Simulation summary

formula, system, theory, remark, result
amorphous InGaZnO4 cooled from the melt at 270 K/ps, "O atom (bonded to 3 In and 1 Ga; 3.59 Å from the defect) at an O vacancy (charge 0; the missing O was bonded to 2 In and 1 Ga; nearest metals Ga at 1.7 Å, In at 2.0 Å, In at 2.5 Å, Zn at 2.9 Å and In at 3.0 Å)", DFT-r2SCAN, such values missed their lab check; a learned potential made the glass, ¹⁷O quadrupole coupling C_Q (eQV_zz/h) 1.27 MHz; EFG tensor asymmetry 0.75
amorphous oxide with a metal composition of In:Ga:Zn = 1:1:2, "O atom (bonded to 1 In and 3 Zn; 2.65 Å from the defect) at interstitial H (charge -1; as a hydroxyl; nearest metals Zn at 2.3 Å, Zn at 2.4 Å, In at 2.5 Å, Zn at 2.8 Å and Zn at 3.1 Å)", HSE06 on r2SCAN geometries, "such values missed their lab check; a learned potential made the glass; metals trap two of the electrons, and in HSE06 such forms are almost never as stable as charge +1", ¹⁷O quadrupole coupling C_Q (eQV_zz/h) -2.51 MHz
amorphous oxide with a metal composition of In:Ga:Zn = 4:2:3, "O atom (bonded to 2 In and 1 Ga at 1.88 to 2.22 Å), defect-free, melt-quenched sample 5", HSE06 on r2SCAN geometries, such values missed their lab check; a learned potential made the glass, ¹⁷O quadrupole coupling C_Q (eQV_zz/h) 5.45 MHz
amorphous In-Ga-O with In:Ga = 3:1, "O atom (bonded to 3 In; 1.68 Å from the defect) at an O vacancy holding two H (charge +2; as one H on metal and a hydroxyl; the missing O was bonded to 1 In and 2 Ga; nearest metals In at 1.8 Å, Ga at 1.8 Å, Ga at 2.7 Å, Ga at 2.9 Å and Ga at 3.5 Å)", LAK on r2SCAN geometries, such values missed their lab check; a learned potential made the glass, ¹⁷O quadrupole coupling C_Q (eQV_zz/h) 4.36 MHz
amorphous oxide with a metal composition of In:Ga:Zn = 2:1:1, "O atom (bonded to 4 In; 3.58 Å from the defect) at an O vacancy (charge +2; the missing O was bonded to 1 In and 2 Ga; nearest metals In at 2.1 Å, Ga at 2.6 Å, Ga at 2.7 Å, Zn at 3.2 Å and In at 3.3 Å)", LAK on r2SCAN geometries, such values missed their lab check; a learned potential made the glass, ¹⁷O quadrupole coupling C_Q (eQV_zz/h) -2.19 MHz
amorphous In-Ga oxide (In:Ga = 1:1), "O atom (bonded to 3 In and 1 Ga; 2.66 Å from the defect) at an O vacancy (charge +2; the missing O was bonded to 3 In; nearest metals In at 1.9 Å, In at 2.3 Å, In at 2.4 Å, In at 3.1 Å and Ga at 3.2 Å)", DFT-r2SCAN, such values missed their lab check; a learned potential made the glass, ¹⁷O quadrupole coupling C_Q (eQV_zz/h) 1.42 MHz; EFG tensor asymmetry 0.40
amorphous oxide with a metal composition of In:Ga:Zn = 3:2:1, "O atom (bonded to 1 In and 2 Ga; to 2 Ga without the defect; 2.56 Å from the defect) at interstitial H (charge -1; as H on metal; nearest metals In at 1.7 Å, Zn at 2.8 Å, In at 3.1 Å, Ga at 3.2 Å and Ga at 3.2 Å)", LAK on r2SCAN geometries, such values missed their lab check; a learned potential made the glass; usually not the lowest form at this charge, ¹⁷O quadrupole coupling C_Q (eQV_zz/h) 5.31 MHz
amorphous oxide with a metal composition of In:Ga:Zn = 1:2:1, "O atom (bonded to 2 Ga and 1 Zn; 3.22 Å from the defect) at an O vacancy holding two H (charge +2; as one H on metal and a hydroxyl; the missing O was bonded to 1 Ga and 3 Zn; nearest metals Zn at 1.8 Å, Zn at 1.9 Å, Zn at 2.1 Å, Ga at 2.4 Å and In at 3.4 Å)", LAK on r2SCAN geometries, such values missed their lab check; a learned potential made the glass, ¹⁷O quadrupole coupling C_Q (eQV_zz/h) 4.65 MHz